DFT results

Q: What does PBEsol+DMFT give for rhombohedral titanium monofluoride (TiF) (No. 166)?
A: The calculated Eg is 0.0 eV.

Q: What does HSE06 give for Ag8Ga2Sb (C2/m)?
A: The calculated Eg is 0.0 eV.

Q: What does HSE06 give for Ag2SbF8 (C2/m)?
A: The calculated Eg is 0.0 eV.

Q: What does r2SCAN give for a (100) slab of orthorhombic In4GaAs2Sb3 (No. 44) (thickness t = 8.9 Å)?
A: The calculated Eg is 0.9 eV.